formula, symmetry, system, functional, remark, result
monoclinic HfO2, P21/c, "interstitial Co, net spin 1 μB at charge +2 and 2 μB at charge +1", r2SCAN, "a lower electronic state was found; from an extrapolated curve; such barriers missed their lab check, and real ones can be far lower", "Eb,n (classical, CC diagram, q = +2 before capture) 0.29 eV"
β-silicon nitride, -, "substitutional Sb impurity at the N site (Sb(N)), 3-fold Si-coordinated N site, mean distance 1.74 Å, total magnetic moment 1 μB for q = +3 and 0 μB for q = +2, metastable configuration for q = +2", DD-r2SCAN, "it has rearranged away from the named sites; such barriers missed their lab check, and real ones can be far lower", "classical hole trapping barrier from configuration-coordinate potential energy curves, defect charge +2 before capture 0.01 eV; Marcus activation energy for hole capture by the defect in charge state +2 0.01 eV"
diamond cubic Si, Fd-3m, "interstitial Sc, net spin 2 μB at charge +1 and 3 μB at charge 0", HSE06, "the spin is unsure; from an extrapolated curve; such barriers missed their lab check, and real ones can be far lower", "Eb,n (classical, CC diagram, q = +1 before capture) 0.15 eV"
alpha-gallium(III) nitride, -, "vacancy on the Ga sublattice (V(Ga)), spin state with total moment 1 μB for defect charge -2 and 0 μB for defect charge -3", DD-r2SCAN, "from an extrapolated curve; such barriers missed their lab check, and real ones can be far lower", "classical hole trapping barrier from configuration-coordinate potential energy curves, defect charge -3 before capture 1.95 eV"
4H-silicon carbide, P6₃mc, "substitutional Cl impurity at the C site (Cl(C)), h configuration on the C sublattice, M(q = +1) = 0 μ_B, M(q = 0) = 1 μ_B", r2SCAN, "the spin is unsure; a lower electronic state was found; the carrier changes its orbital on the way; from an extrapolated curve; such barriers missed their lab check, and real ones can be far lower", "Eb,n (classical, CC diagram, q = +1 before capture) 0.00 eV; Marcus electron-capture barrier, q = +1 0.00 eV; Marcus activation energy for hole capture by the defect in charge state 0 0.81 eV"